Simulation summary

LDA+SOC predicts that TiSnS4 [P3m1, trigonal] has a directionally averaged hole effective mass (harmonic mean) of 0.196 m₀. LDA predicts that Pb3ZrTi2O9 [Cmmm] has a directionally averaged hole effective mass (harmonic mean) of 0.444 m₀.